Calculated properties

GaInO4Zn [P2/m], P-for-O substitution (PO), Ga and Zn ordered in rows, charge +2, spin 1/2, on the O site with 2 Ga and 2 Zn at a mean 2.03 Å, about C1 symmetry, nucleus: Zn with 3 O at 1.83 to 1.99 Å and 1 P at 2.30 Å, 2.3 Å from the atom with the most spin | PBEsol on HSE06 geometries (remark: this charge is never the stable one; the isotropic part lacks core polarization) | isotropic ⁶⁷Zn hyperfine coupling a 26.1 MHz | axial ⁶⁷Zn hyperfine coupling b (A∥ = a + 2b) 12.1 MHz
OZn, complex of a N-for-O substitution and an O vacancy defect (NO–VO), charge 0, spin 1/2, about Cs symmetry, nucleus: Zn with 3 O at 1.93 to 1.98 Å, 3.37 Å from the atom with the most spin | DD-PBE0 on HSE06 geometries (remark: this charge is never the stable one; the isotropic part lacks core polarization) | isotropic ⁶⁷Zn hyperfine coupling a 59.9 MHz | axial ⁶⁷Zn hyperfine coupling b (A∥ = a + 2b) 4.72 MHz
Si, complex of a substitutional C impurity and a substitutional Zn impurity (CSi–ZnSi), charge 0, spin 1, about C3v symmetry, nucleus: Zn with 1 C at 2.08 Å and 3 Si at 2.55 to 2.56 Å, part of the defect, 2.55 Å from the atom with the most spin | HSE06 (remark: the isotropic part lacks core polarization) | isotropic ⁶⁷Zn hyperfine coupling a -22.6 MHz | axial ⁶⁷Zn hyperfine coupling b (A∥ = a + 2b) -4.04 MHz